1. trigonal Cl$_{9}$Cs$_{3}$Sb$_{2}$ (#150): DFT (PBE) electron effective mass m* 1.06 mₑ
2. monoclinic ordered Sn$_{0.125}$Si$_{0.875}$C (#6): DFT (PBEsol) electron effective mass m* 0.35 mₑ
3. tetragonal BrHg (#139), +1.12% shear strain between [110] and [001]: DFT-LDA electron effective mass m* 0.34 mₑ
4. Mo2SSe3 (P-3m1): DFT-LDA electron effective mass m* 0.57 mₑ